First-principles data

Within hybrid DFT (HSE06), Ru_Al in 2H-aluminum nitride (charge 0, spin 1/2, about C1 symmetry, nucleus: Al with 4 N at 1.88 to 1.89 Å, 3.15 Å from the atom with the most spin) (remark: the isotropic part lacks core polarization) is found to have a ²⁷Al isotropic hyperfine coupling constant of 15.6 MHz and a b(²⁷Al) = (A∥ − A_iso)/2 of 0.98 MHz.
Nb_Al in sapphire (alumina) (charge 0, spin 1, about C3 symmetry, nucleus: Al with 6 O at 1.84 to 1.98 Å, 3.57 Å from the atom with the most spin, mean of 3 alike) was studied in PBEsol on HSE06 geometries (remark: the isotropic part lacks core polarization), where its ²⁷Al isotropic hyperfine coupling constant equals 10.6 MHz and its b(²⁷Al) = (A∥ − A_iso)/2 equals 0.72 MHz.